Q: What does PBEsol give for Ga₃NP₂ (I-4m2) (under uniaxial strain of -3% in the [001] direction)?
A: The volume is 17 Å³/atom.

Task: estimate the PET-OMat-S (machine-learned potential) result for Eu₄Pt (P2/m).
Answer: lowest optical phonon at the zone centre (negative if imaginary) 33.59 cm⁻¹

Task: estimate the PBEsol result for WPd₃In₂ (P4/mmm).
Answer: bulk modulus 174 GPa

Task: estimate the HSE06 result for SrPdCuGe2 (I-4m2) (at 8 GPa).
Answer: lowest optical phonon at the zone centre (negative if imaginary) 58.59 cm⁻¹

Task: estimate the PBEsol+U result for CdLa₂VO₆ (R-3) (using the MgLa₂VO₆ cell parameters).
Answer: largest spin moment on one atom 0.934 μB

Q: What does PBEsol give for GaAl2PAs2 (I-4m2) (+1% uniaxial strain along [001])?
A: The energy relative to the unstrained cell is 0.511 meV/atom and the uniaxial stress, positive in tension is 0.773 GPa.

Q: What does PET-OMat-S (machine-learned potential) give for Ti₃RhAl₃Sn₂ (P-62m)?
A: The elastic constant C44 is 56.40 GPa, the Poisson's ratio (Hill average) is 0.308, the longitudinal speed of sound in a polycrystal is 5.281 km/s, the transverse speed of sound in a polycrystal is 2.780 km/s and the elastic Debye temperature is 353.5 K.

Q: What does HSE06 give for TiTaCu (P4/nmm) (at 6 GPa)?
A: The density of states within about 0.2 eV of the Fermi level is 0.701 states/eV per atom.

Q: What does HSE06 give for BaSe₂S (P-42₁m) (under uniaxial strain of -3% in the [100] direction) (remark: without LO-TO splitting)?
A: The top optical phonon is 395 cm-1.

Task: estimate the r2SCAN result for W₂IrNi (Pmmm) (using the W₂IrPt cell parameters).
Answer: computed band gap 0.0 eV

Q: What does LDA give for In₂AsP (P4/mmm)?
A: The density of states within about 0.4 eV of the Fermi level is 0.487 states/eV per atom, the energy of mixing from InP and InAs in the Fm-3m structure is 12.21 meV/atom and the highest zone-centre vibration of the computed cell is 224.1 cm⁻¹.

Task: estimate the r2SCAN result for Ti₅Al (Cmmm).
Answer: density of states within about 0.2 eV of the Fermi level 1.183 states/eV per atom, Drude plasma energy (mean over directions) 2.917 eV and resistivity times mean free path, ρλ (mean over directions) 12.84 10⁻¹⁶ Ω m²

Task: estimate the r2SCAN result for SrTiSb (I4/mmm) (biaxially strained by +1% in the (110) plane).
Answer: density of states within about 0.2 eV of the Fermi level 0.952 states/eV per atom, energy relative to the unstrained cell 1.735 meV/atom and mean in-plane stress, positive in tension 1.004 GPa

Q: What does LDA give for Pt2Ga2Al (P-3m1)?
A: The energy of formation is -0.8 eV/atom.

Q: What does MACE-MPA-0 (machine-learned potential) give for Cu3VS3Se (R3m)?
A: The volume is 21 Å³/atom.

Task: estimate the HSE06 result for CuPtSb (F-43m) (remark: without LO-TO splitting).
Answer: top optical phonon 174 cm-1

Task: estimate the AK13 result for CaGa₂Te₄ (P-42m) (remark: doubtful).
Answer: hole mass (harmonic mean over directions) 1.442 m_e

Q: What does vdW-DF give for Co4Sb4TeSe3 (R3)?
A: The mean electron mass is 2.20 m_e.

Task: estimate the PBEsol result for Y₃Sc₅O₄ (C2).
Answer: lowest optical phonon at the zone centre (negative if imaginary) 67.02 cm⁻¹

Q: What does LDA give for Ti₃MoGe₂ (P4/mmm) (remark: doubtful: it includes the strain energy of another functional's geometry)?
A: The energy of formation is -0.5 eV/atom.

Q: What does HSE06 give for ZnIn3BiTe4 (P1)?
A: The lowest optical phonon at the zone centre (negative if imaginary) is 45.66 cm⁻¹.

Q: What does rVV10 give for Ta₆Te₃S (Amm2) (under uniaxial strain of -2% in the [010] direction)?
A: The density of states within about 0.2 eV of the Fermi level is 0.631 states/eV per atom, the energy relative to the unstrained cell is 5.485 meV/atom and the uniaxial stress, positive in tension is -3.886 GPa.

Task: estimate the PBEsol result for MgPtIn (I4mm).
Answer: density of states within about 0.2 eV of the Fermi level 0.288 states/eV per atom, mean Fermi velocity 8.901 10⁵ m/s, shear modulus (Hill average) 34.64 GPa, Young's modulus (Hill average) 93.87 GPa, elastic constant C11 124.7 GPa and elastic constant C12 112.4 GPa

Q: What does r2SCAN give for ScPd₄InGa₂ (P4/mmm)?
A: The density is 9.411 g/cm³, the mean distance to the nearest neighbour is 2.748 Å, the lattice constant a is 4.496 Å, the lattice constant c is 6.328 Å and the mean distance from the In site to its 8 nearest neighbours is 2.751 Å.